NbSe2 [#166] / r²SCAN+rVV10 (remark: doubtful: it includes the strain energy of another functional's geometry) / formation energy per atom: -0.96 eV/atom
NbS2 [#160] / rVV10 / formation energy per atom: -1.16 eV/atom [measured: NbS2 (phase not stated): formation enthalpy = -356 kJ/mol (298.15 K)]